First-principles data

PET-OMat-S (machine-learned potential) predicts that TaAu3SeS3 (space group R3m) has a formation energy of -0.36 eV per atom.

r²SCAN gives the (100) surface of PdRuLaSi2 (space group I-4m2) (6.2-Å-thick slab) a work function of 3.82 eV.

HSE predicts that WZr5 (space group P-1) has a calculated band gap of 0.00 eV.

GGA-PBEsol gives TiTl2LiCl6 (space group R-3) (remark: without LO-TO splitting) a highest zone-center phonon frequency of 314 cm⁻¹.

HSE12s gives the (110) surface of NiCo2Rb2S4 (space group Fmmm) (4.9-Å-thick slab) an electron affinity of 2.38 eV.

HSE predicts that the (100) surface of ZrScS (space group P4/nmm) (5.4-Å-thick slab) (remark: doubtful: it includes the strain energy of another functional's geometry) has a surface energy of 1.34 J/m².

r²SCAN predicts that a W_Ti^{0} center (site 2 of 2) in W2TaTi2N5 (space group P3m1) (supercell size: 40 atoms) has a density of states within about 0.4 eV of the Fermi level of 0.362 states/eV per atom.

r²SCAN predicts that Ca2OPo (space group P4/nmm) has a volume of 24.0 Å³ per atom.

GGA-PBEsol predicts that a neutral Ag-on-Al antisite (site 2 of 3) in Ag4Al3 (space group R3m) (28-atom cell, Al-rich) has a formation energy of 0.32 eV.

r²SCAN gives a Vac_S^{0} center (next to 1 Hf and 2 Re) in Re3HfS4Te4 (space group R3m) (24 atoms per supercell, pure elements as reference) a formation energy of 3.66 eV.

r²SCAN+SOC gives a Sr_Ca^{0} center (next to 3 Ca, 1 Sr and 12 Zn) in Zn8Ca3Sr (space group P3m1) (36 atoms per supercell, pure elements as reference) a formation energy of 0.35 eV.

r²SCAN predicts that the (001) surface of InPd2 (space group Pnma) (4.1-Å-thick slab) has a surface energy of 1.35 J/m².

WC gives Zn3AgLa4 (space group P4/mmm) a density of states within about 0.4 eV of the Fermi level of 0.974 states/eV per atom.

r²SCAN predicts that SnSi2N4 (space group Pm) has a lattice constant a of 7.896 Å, a lattice constant b of 3.065 Å, a lattice constant c of 7.985 Å, a density of 4.493 g/cm³, a mean distance to the nearest neighbour of 1.769 Å and a β of the conventional cell of 118.0 °.

r²SCAN+rVV10 predicts that the (100) surface of Cr2ReO6 (space group P42/mnm) (4.5-Å-thick slab) (remark: doubtful: it includes the strain energy of another functional's geometry) has a surface energy of 1.89 J/m².

optB88-vdW predicts that the (10-10) surface of Cu2BaSi (space group P63/mmc) (7.2-Å-thick slab) (remark: doubtful: it includes the strain energy of another functional's geometry) has a surface energy of 1.03 J/m².